Calculated properties

Sr2Cu4SnGe3 (P-4m2, No. 115), neutral Sr vacancy, supercell of 30 atoms
functional: PBEsol
near-Fermi-level density of states (DOS, window half-width ≈ 0.4 eV): 0.443 states/eV per atom

CdZn3Se4 (P-4m2), S substituting for Se (next to 4 Zn), 1 in 16
functional: PET-OMat-S (machine-learned potential)
ΔE_sub: -0.12 eV

Nb5WPtAl (Pmm2, No. 25)
functional: PBEsol
volume: 16.6 Å^3/atom

MgCd2Zn5O8 (Pm, No. 6), neutral Zn vacancy (site 2 of 5), supercell of 32 atoms
functional: r2SCAN
average displacement of first-nearest-neighbor atoms away from the defect site: 0.202 Å
greatest distance moved by any host atom: 0.242 Å

Cu2CdAlTe4 (Fmm2, No. 42)
functional: HSE06
calculated E_g: 0.00 eV

CaZn2Al2 (P4/nmm, No. 129)
functional: OFR2
remark: doubtful
near-Fermi-level density of states (DOS, window half-width ≈ 0.2 eV): 0.327 states/eV per atom

Hf2Co2In (P4/mbm), (100) surface, 3.5 Å film
functional: HSEsol
calculated E_g: 0.00 eV

TiNbPdZn (P4mm)
functional: r2SCAN
unit cell dimension a: 2.824 Å
c: 7.915 Å

Sc3AlAs4S16 (I-4, No. 82)
functional: LDA
volume: 22.3 Å^3/atom

yttrium scandate (YScO3) (R-3, No. 148), neutral Sc vacancy, supercell of 40 atoms
functional: LC-ωPBE
remark: doubtful
calculated maximum gap around the Fermi energy: 7.431 eV
measured: YScO3 (amorphous): band gap 6.0 eV (film)

Ca5Ag4Zn, film with its surfaces parallel to the (101) planes, roughly 7 Å in thickness, a {510} face of the cubic parent, outermost silver substituted with lithium
functional: HSE06
calculated E_g: 0.00 eV

(0 1 0)-oriented BaAg2Te2 surface (Pnma, No. 62), slab thickness = 9.2 Å
functional: HSE06
conduction band minimum below the vacuum level: 2.81 eV

Ta3Co6AsP5 (P31c, No. 159), distant pair
functional: HSE03
near-Fermi-level density of states (DOS, window half-width ≈ 0.4 eV): 0.400 states/eV per atom

Sr6Sb3O2, film with its surfaces parallel to the (101) planes, ~15 Å thick, indexed on the ordered crystal's axes
functional: HSEsol
near-Fermi-level density of states (DOS, window half-width ≈ 0.2 eV): 0.496 states/eV per atom

Mg2Zn4Se3Te3 (Cm), Sb substituting for Te (next to 4 Zn), 1 in 9
functional: PBEsol
remark: doubtful
ΔE_sub: 1.50 eV

Mn4Ru4Rh4Si3Ge (P-43m, No. 215)
functional: PBEsol
ρ: 9.649 g cm⁻³
average nearest-neighbor distance: 2.540 Å
unit cell dimension a: 5.899 Å
mean bond length at the Ge site for 8-fold coordination: 2.581 Å
mean bond length at the Si site for 8-fold coordination: 2.545 Å